## amorphous InGaZnO4 cooled from the melt at 3 K/ps, O atom (bonded to 1 In, 1 Ga and 1 Zn at 1.87 to 2.12 Å), quenched structure 5, no defects
r²SCAN with semicore states results
remark: such values missed their lab check; a learned potential made the glass
nuclear quadrupole coupling constant C_Q of ¹⁷O: 4.19 MHz

## amorphous phase of In-Ga-Zn-O with 1:1:2 cation stoichiometry, O atom (bonded to 1 In and 3 Zn; 3.09 Å from the defect) at an O vacancy (charge 0; the missing O was bonded to 1 In and 3 Zn; nearest metals In at 1.6 Å, Zn at 1.8 Å, Zn at 2.3 Å, Zn at 2.4 Å and Ga at 3.6 Å)
HSE06 on r²SCAN geometries results
remark: such values missed their lab check; a learned potential made the glass
nuclear quadrupole coupling constant C_Q of ¹⁷O: 1.97 MHz

## amorphous In-Ga-Zn oxide (In:Ga:Zn = 2:1:3), O atom (bonded to 2 In, 1 Ga and 1 Zn; 3.07 Å from the defect) at an O vacancy holding two H (charge 0; as two H on metals; the missing O was bonded to 1 In, 1 Ga and 2 Zn; nearest metals Ga at 1.9 Å, Zn at 2.1 Å, Zn at 2.1 Å, In at 2.4 Å and Zn at 3.3 Å)
r²SCAN results
remark: such values missed their lab check; a learned potential made the glass
nuclear quadrupole coupling constant C_Q of ¹⁷O: -1.47 MHz
electric field gradient asymmetry parameter: 0.69

## amorphous ternary oxide containing indium and zinc in a mole ratio of 1 to 1, O atom (bonded to 4 In; 3.33 Å from the defect) at interstitial H (charge +1; as a hydroxyl; nearest metals In at 2.6 Å, Zn at 2.6 Å, In at 2.7 Å, In at 2.9 Å and In at 3.0 Å)
r²SCAN results
remark: such values missed their lab check; a learned potential made the glass; includes a lasting rearrangement of the glass
nuclear quadrupole coupling constant C_Q of ¹⁷O: -1.57 MHz
electric field gradient asymmetry parameter: 0.74